{"compound": "α-cristobalite SiO₂(101) surface with 4.9 single silanol groups per nm²", "system": "surface O atom (bonded to Si, and to Ga of the adsorbate; 0.3 Å below the adsorbate-free surface's top heavy atom) beside the adsorbed product of the step Ga-O-H* + Hf(NMe2)4 → Ga-O-Hf(NMe2)3* + HNMe2 (earlier: GaMe3 binds at O-H and loses Me as CH4, then H2O replaces the grafted group's Me with OH, releasing CH4 (twice)), θ = 0.61 nm⁻²", "method": "r²SCAN+rVV10", "remark": "the product may have lower forms", "interatomic distance between bonded O and Si atoms [angstrom]": 1.60, "O–Ga bond length to the adsorbate [angstrom]": 1.80}